First-principles data

Task: estimate the SevenNet-0 (machine-learned potential) result for Ag<sub>2</sub>In (space group No. 63) (+1.5% biaxial strain in the (001) plane, other dimensions held).
Answer: E(ε) − E(0) 3.813 meV/atom and direction-averaged in-plane stress σ<sub>ip</sub> (positive for tension) 1.959 GPa

Q: What does r²SCAN give for monoclinic Ga<sub>2</sub>O<sub>3</sub> (-1.5% biaxial strain in the (010) plane)?
A: The E(ε) − E(0) is 5.616 meV/atom and the direction-averaged in-plane stress σ<sub>ip</sub> (positive for tension) is -5.586 GPa.

Task: estimate the r²SCAN result for ZnAl<sub>2</sub>O<sub>4</sub> spinel (space group No. 227) (-2.25% uniaxial strain along [111], other dimensions held).
Answer: E(ε) − E(0) 6.258 meV/atom and uniaxial normal stress (compression negative) -9.565 GPa

Task: estimate the MACE-MPA-0 (machine-learned potential) result for Li<sub>2</sub>MgBr<sub>4</sub> (space group No. 65) (+1.5% shear strain between [100] and [001]).
Answer: E(ε) − E(0) 0.143 meV/atom and τ<sub>shear</sub> 0.124 GPa

Q: What does r²SCAN give for ZnCd4S2Se3 (space group R3m) (-2% biaxial strain in the (0001) plane)?
A: The E(ε) − E(0) is 6.006 meV/atom and the direction-averaged in-plane stress σ<sub>ip</sub> (positive for tension) is -1.867 GPa.

Q: What does r2SCAN+rVV10 give for SnGe<sub>3</sub>Si<sub>6</sub> (space group No. 44) (-3% biaxial strain in the (100) plane)?
A: The E(ε) − E(0) is 23.36 meV/atom and the direction-averaged in-plane stress σ<sub>ip</sub> (positive for tension) is -5.567 GPa.

Task: estimate the mBEEF result for Sn<sub>2</sub>OFBr (space group No. 67) (+3.6% shear strain between [010] and [001]).
Answer: E(ε) − E(0) -3.755 meV/atom and τ<sub>shear</sub> 0.030 GPa

Task: estimate the PBEsol result for B2PSb (space group R3m) (+4.5% biaxial strain in the (11-20) plane, other dimensions held).
Answer: E(ε) − E(0) 56.47 meV/atom and direction-averaged in-plane stress σ<sub>ip</sub> (positive for tension) 12.54 GPa

Q: What does r²SCAN give for B1 PbTe (+2.4% uniaxial strain along [111])?
A: The E(ε) − E(0) is 2.592 meV/atom and the uniaxial normal stress (compression negative) is 1.011 GPa.

Task: estimate the r2SCAN+SOC result for Ag<sub>2</sub>PtF<sub>6</sub> (space group No. 148) (+1.5% shear strain between [1-100] and [0001]).
Answer: E(ε) − E(0) 0.102 meV/atom and τ<sub>shear</sub> 0.154 GPa

Task: estimate the PBEsol result for Cd<sub>2</sub>Zn<sub>3</sub>O<sub>5</sub> (space group No. 8) (+2.4% uniaxial strain along [100], other dimensions held).
Answer: E(ε) − E(0) 4.643 meV/atom and uniaxial normal stress (compression negative) 4.649 GPa

Task: estimate the vdW-DF2 result for epsilon-CoSi (+3% uniaxial strain along [111]).
Answer: E(ε) − E(0) 7.105 meV/atom and uniaxial normal stress (compression negative) 6.477 GPa